Computed values

At the LDA (VWN) level, Sc6Ru3Ir2 in Immm, #71 shows a density of states within about 0.4 eV of the Fermi level of 0.586 states/eV per atom.
At the MACE-MPA-0 (machine-learned potential) level, Sr2Ni4GeP3 in Amm2, #38 shows a bulk modulus of 39 GPa.
According to GGA-PBEsol, Ir4Rh5Ni in P4/mmm has a density of states within about 0.2 eV of the Fermi level of 1.218 states/eV per atom.
At the GGA-PBEsol level, Ta2Ag9Ni in I4/mmm, #139 (I4/mmm order with 67% unlike pairs) shows a volume of 16.5 Å³/atom.
According to GGA-PBEsol, FeCuNi3 in Imm2, #44 has a density of states within about 0.2 eV of the Fermi level of 0.976 states/eV per atom, a spin polarisation near the Fermi level of -60.65 % and a largest spin moment on one atom of 2.659 μB.
According to r²SCAN, Ru6PtNi2 in P-3m1, #164 has a density of states within about 0.2 eV of the Fermi level of 1.227 states/eV per atom.
At the LAK level, Hf6ScGaN in F-43m (remark: doubtful: it includes the strain energy of another functional's geometry) shows an energy of formation of -0.38 eV/atom.
At the vdW-DF-C09 level, Au5Ag4Bi in P3m1, #156 shows a density of states within about 0.2 eV of the Fermi level of 0.307 states/eV per atom.
According to r2SCAN+D3(BJ), 3R-WS2 in R3m, #160 (+1.5% shear strain between [1-100] and [11-20]) has a computed smallest direct gap of 1.969 eV. Experimentally, unstrained WS2 (3R, R3m) has a smallest direct gap of 2.06 eV (77 K, A exciton transition energy, exciton binding not added).
At the GGA-PBEsol level, Mn3AlTe6 in Pm, #6 (remark: doubtful: the average over energy may be far from the value at the Fermi level itself, and can even change the other way) shows a density of states within about 0.2 eV of the Fermi level of 0.500 states/eV per atom.
At the MACE-MPA-0 (machine-learned potential) level, TaNb2MoCo8 in P3m1, #156 shows a lowest optical phonon at the zone centre (negative if imaginary) of 75.55 cm⁻¹.
At the HSE level, BaCaNH in P63mc (+1.2% uniaxial strain along [0001]) shows a volume of 19.5 Å³/atom.
According to HSE06+D3, C3H5NS2 in P-1, #2 (at 6 GPa) has a computed band gap of 3.37 eV.
At the r2SCAN+D3(BJ) level, 1T-TiSe2 (+1.5% uniaxial strain along [1-100]) shows a mean transverse strain of -0.371 %.
According to rev-vdW-DF2, AgAuCl4 in C2/m, #12 (+4.5% uniaxial strain along [001]) has a computed band gap of 0.38 eV.
According to HSE03, ScHI2 in R3m, #160 has a mean electron mass of 0.98 m_e.